First-principles data

LDA on r²SCAN+rVV10 geometries run on isolated slab with 6 metal-atom layers built from bulk P21/c ZrO2 in the (010) orientation, lateral cell dimensions optimized, as-cut areas used, no adsorbates (remark: not checked against measurements) finished: specific surface energy (mean of both faces) = 1.49 J/m^2, ΔE_tot w.r.t. the bulk P21/c phase = 415.0 meV per cation, absolute electrostatic potential energy difference between the vacuum regions on either side of the slab = 0.00 eV
one-shot HSE06 on r²SCAN+rVV10 orbitals and geometries run on isolated slab with 5 metal-atom layers built from bulk P21/c Hf0.5Zr0.5O2 in the (-111) orientation, ordering: alternating Hf/Zr planes, cell: 1×2, adsorbates: none (remark: not checked against measurements) finished: specific surface energy (mean of both faces) = 1.08 J/m^2, ΔE_tot w.r.t. the bulk P21/c phase = 296.3 meV per cation
one-shot HSE06 on r²SCAN+rVV10 orbitals and geometries run on free-standing (211) slab of antipolar orthorhombic (Pbca) HfO2 with 5 cation layers, Miller indices referred to a 10.0 × 5.2 × 5.0 Å cell, under -3% biaxial strain, clean surfaces (remark: not checked against measurements) finished: specific surface energy (mean of both faces, relative to the equally strained crystal) = 1.04 J/m^2, excess energy over the strain-free bulk monoclinic polymorph (P21/c) = 425.5 meV per cation, parent-crystal energy at the film's strain, referenced to the bulk monoclinic P21/c phase at zero strain = 151.9 meV per cation